Q: What does r2SCAN+rVV10 give for 67.1SiO2-9.2La2O3-17.3TiO2-6.4B2O3 glass (mol%) (remark: a learned potential made the glass)?
A: The specific mass is 3.19 g/cm3.

Q: What does r2SCAN+rVV10 give for amorphous Ge16Sb10As6S68 (remark: a learned potential made the glass)?
A: The specific mass is 2.98 g/cm3.

Task: estimate the DFT-r2SCAN result for amorphous W60Ir40 (remark: a learned potential made the glass).
Answer: specific mass 19.7 g/cm3

Task: estimate the a learned potential result for 85.1SiO2-14.9Sc2O3 glass (mol%).
Answer: specific mass 2.490 g/cm3, atomic number density ρ0 68.979 atoms/nm³ and mean cation coordination number 4.356